First-principles data

gaseous SnH3(NHtBu)⁻, doublet, anion of: (tert-butylamido)trihydridotin | ωB97X-D3(BJ) (remark: the ion is at best metastable) | θ_max(H–Sn–N): 168 degrees
amorphous InGaZnO₄ generated with a cooling rate of 270 K/ps, Zn atom (with a share of the trapped electrons; neighbours O at 1.96, 2.03 and 2.26 Å; nearest metal Zn at 2.76 Å; 1.49 Å from the defect) at an O vacancy (charge 0; the missing O was bonded to 2 In and 2 Zn; nearest metals Zn at 1.5 Å, Zn at 1.9 Å, In at 1.9 Å, In at 2.4 Å and Ga at 3.5 Å) | r²SCAN (remark: such values missed their lab check; a learned potential made the glass; the sign means little, as η is near 1) | electric quadrupole interaction constant C_Q(⁶⁷Zn): -16.2 MHz | electric-field-gradient (EFG) asymmetry η: 0.97
bare molybdenum(110), Mo(C6H6)2 adsorbed on a full inhibitor layer of (dimethylamino)trimethylsilane (bound by SiMe3(NMe2) → SiC5H14N* + ½ H2; 2.0 per nm²), less one molecule per cell,, surface cell area 1.54 nm² | transition-state theory on r²SCAN+rVV10 (remark: not checked against measurements; a structure isn't fully relaxed; with estimated vibrations) | Arrhenius activation energy for molecular desorption (250 °C): 3.29 eV | base-10 logarithm of the Arrhenius A factor for non-dissociative desorption in s⁻¹ at 250 °C: 17.8 | log10[k_des,mol (s⁻¹)] at 150 °C: -21.5 | log10[k_des,mol (s⁻¹)] at 250 °C: -14.0 | log10[k_des,mol (s⁻¹)] at 350 °C: -8.9
Cu₂Sb [P4/nmm] | r²SCAN (remark: not checked against measurements) | S_F, summed over both spins: 26.2 Å⁻² | v_F (Fermi-surface average): 10.2 ×10⁵ m/s | Fermi-level DOS per atom: 0.270 states/(eV atom)